When Hf$_{3}$In$_{4}$O$_{12}$ in R3 is calculated with PBE, the magnetization M is 0.0 Bohr magnetons per atom.

We ran PBE on EuH$_{2}$ in Pnma and found that its magnetization M is 2.3 Bohr magnetons per atom.

When UNa$_{3}$Cl$_{7}$ in P6$_{3}$mc is calculated with r²SCAN+rVV10 (remark: the magnetic order is undecided), the magnetization M is 0.2 Bohr magnetons per atom.

When Tc$_{2}$WSi in Fm$\bar{3}$m is calculated with rev-vdW-DF2, the magnetization M is 0.0 Bohr magnetons per atom.

When PtKCs in P6$_{3}$/mmc is calculated with r²SCAN+rVV10, the magnetization M is 0.0 Bohr magnetons per atom.

We ran r²SCAN+rVV10 on PtZnTe$_{2}$ in P4$_{2}$/mmc and found that its magnetization M is 0.0 Bohr magnetons per atom.

When Fe$_{3}$Li$_{2}$O$_{5}$ in P1 is calculated with r²SCAN+U, the magnetization M is 1.0 Bohr magnetons per atom.

We ran r²SCAN+rVV10 on Zn$_{2}$Hg$_{2}$CsSb$_{3}$ in P6$_{3}$/mmc and found that its magnetization M is 0.0 Bohr magnetons per atom.

We ran r²SCAN on Ba$_{6}$Cs$_{3}$Ge$_{2}$Cl$_{7}$ in P$\bar{3}$1m and found that its magnetization M is 0.0 Bohr magnetons per atom.

When FeNiF$_{6}$ in P2$_{1}$/c is calculated with r²SCAN+U, the magnetization M is 0.0 Bohr magnetons per atom.

We ran HSE06 on HfO$_{2}$ in P4/nmm and found that its magnetization M is 0.0 Bohr magnetons per atom.

When BiTlCl$_{4}$ in C2/c is calculated with PBE, the magnetization M is 0.0 Bohr magnetons per atom.

We ran r²SCAN on ZrAg$_{2}$BaS$_{4}$ in I222 and found that its magnetization M is 0.0 Bohr magnetons per atom.

We ran r²SCAN on CrTi$_{2}$Si$_{6}$ in C222 (remark: the magnetic order is undecided) and found that its magnetization M is 0.0 Bohr magnetons per atom.

We ran r²SCAN+rVV10 on Cr$_{3}$NaS$_{3}$ in P6$_{3}$/m and found that its magnetization M is 0.0 Bohr magnetons per atom.

We ran PBE on Zr3Sb in Pm-3n and found that its magnetization M is 0.0 Bohr magnetons per atom.

We ran r²SCAN+rVV10 on Pb(OH)3 in P3 and found that its magnetization M is 0.0 Bohr magnetons per atom.

We ran r²SCAN on KLuP2S6 in Fdd2 and found that its magnetization M is 0.0 Bohr magnetons per atom.

We ran r²SCAN on Cu$_{3}$LiSe$_{3}$ in R$\bar{3}$m and found that its magnetization M is 0.0 Bohr magnetons per atom.

When Hg3O2Cl2 in P-1 is calculated with r²SCAN+rVV10, the magnetization M is 0.0 Bohr magnetons per atom.

We ran HSE06 on W$_{2}$HfO$_{8}$ in C2/m and found that its magnetization M is 0.0 Bohr magnetons per atom.

We ran r²SCANh on AgRbCs$_{2}$F$_{6}$ in Fm$\bar{3}$m and found that its magnetization M is 0.0 Bohr magnetons per atom.

When AlRh$_{4}$Ta$_{2}$Hf in P4/mmm is calculated with PBE, the magnetization M is 0.0 Bohr magnetons per atom.

We ran PBE on FeNbO4 in F-43m and found that its magnetization M is 0.0 Bohr magnetons per atom.

We ran r²SCAN on BiRb$_{2}$O$_{3}$ in Cm and found that its magnetization M is 0.0 Bohr magnetons per atom.

When BiPb$_{3}$Ba$_{4}$O$_{12}$ in P2/m is calculated with r²SCAN, the magnetization M is 0.0 Bohr magnetons per atom.

We ran r²SCAN on ThBC in C2/m and found that its magnetization M is 0.0 Bohr magnetons per atom.

We ran PBE on Gd$_{3}$RbS$_{5}$ in Cmcm and found that its magnetization M is 0.0 Bohr magnetons per atom.

When Li3BO3 in Cc is calculated with r²SCAN, the magnetization M is 0.0 Bohr magnetons per atom.

When CsHg2I5 in R3 is calculated with r²SCAN+rVV10, the magnetization M is 0.0 Bohr magnetons per atom.

When NaMnF3 in R3m is calculated with r²SCAN+U, the magnetization M is 0.0 Bohr magnetons per atom.

When CrMnKTe$_{2}$ in P4$_{2}$/mmc is calculated with r²SCAN+rVV10, the magnetization M is 0.0 Bohr magnetons per atom.